Simulation summary

When F on C's site next to Sc on Si's site in 4H-SiC in P63mc (4H polytype, charge -1, C1 symmetry, atom: the defect's F, with 1 Si and 1 Sc as neighbours) is calculated with r2SCAN, the angle at the fluorine atom between its bonds to Si and Sc is 136 deg.